Calculated properties

Formula; Space group; System; Theory; Result
gadolinium tantalum oxide (GdTaO4); P2/c; silicon atom occupying an oxygen lattice site (4-fold site), site fraction 1/16; HSEsol; "calculated HOMO-LUMO gap 1.650 eV; total spin magnetic moment of the cell 28 μB; maximum site-projected spin moment 6.942 μB"
In2Al2BAs5; R3m; -; HSE06 hybrid DFT; calculated HOMO-LUMO gap 0.121 eV